Computed values

r²SCAN, Reuss's bound at 300 K run on alpha-MgH₂ finished: Reuss bulk modulus KR at 300 K (r2SCAN) = 46 GPa; vs expt.: bulk modulus = 45 GPa (TiO2 type)
r²SCAN+rVV10 run on Ca₃N₂ in R3̄c finished: density ρ = 2.74 g/cm^3, decomposition energy (negative if stable) = 14 meV atom⁻¹, E_coh per atom = 4.23 eV atom⁻¹; vs expt.: Ca3N2 (Ia-3): density = 2.63 g/cm³ (288 to 298 K)